Task: estimate the r2SCAN result for the (111) surface of Nb6RhPd in Pm-3 (ending in half a plane of Pd over 3 Nb).
Answer: surface energy 2.55 J/m2

Q: What does r2SCAN+rVV10 give for the (110) surface of Hg2TeS in P-4m2 (ending in half a plane of Hg over TeS)?
A: The surface energy is 0.19 J/m2.